Relaxed structures from a DFT study of a free-standing 0.68 nm thick (111) film of Pt (Fm-3m); 3 atomic layers, with 7.5 H atoms/nm² adsorbed in an ordered layer on the top face

They can include metastable forms, forms that only their symmetry keeps from distorting, and reference structures, such as a clean host or a free molecule. Many lattices were held, and may come from another functional.

A film (1 H and 6 Pt atoms), relaxed in PBEsol:
7
Lattice="4.1548 2.3988 0 -1.3849 2.3988 0 0 0 19.5" pbc="T T F"
Pt 2.768 1.604 7.398
Pt -0.005 1.601 7.47
Pt 1.389 0.805 9.72
Pt 2.766 3.2 9.712
Pt 1.407 2.415 11.955
Pt 0.017 0.014 12.057
H 0.002 0.005 13.61

A film (1 H and 6 Pt atoms), relaxed in PBEsol:
7
Lattice="4.1548 2.3988 0 -1.3849 2.3988 0 0 0 19.5" pbc="T T F"
Pt 0.022 1.621 7.347
Pt 2.782 1.615 7.349
Pt 1.398 0.812 9.649
Pt 2.779 3.208 9.617
Pt 0.008 0.005 11.909
Pt 1.353 2.381 11.979
H 2.769 1.6 12.883

A film (1 H and 6 Pt atoms), relaxed in PBEsol:
7
Lattice="4.1548 2.3988 0 -1.3849 2.3988 0 0 0 19.5" pbc="T T F"
Pt -0.013 1.617 7.384
Pt 2.753 1.617 7.406
Pt 1.342 0.833 9.681
Pt 2.725 3.231 9.682
Pt 4.074 2.438 11.958
Pt 1.337 2.462 12.043
H 1.318 0.845 12.942

A film (1 H and 6 Pt atoms), relaxed in PBEsol:
7
Lattice="4.1548 2.3988 0 -1.3849 2.3988 0 0 0 19.5" pbc="T T F"
Pt -0.021 1.67 7.413
Pt 2.733 1.661 7.464
Pt 1.398 0.89 9.744
Pt 2.776 3.285 9.703
Pt 0.034 0.103 11.943
Pt 1.412 2.497 12.117
H 2.196 1.351 13.203
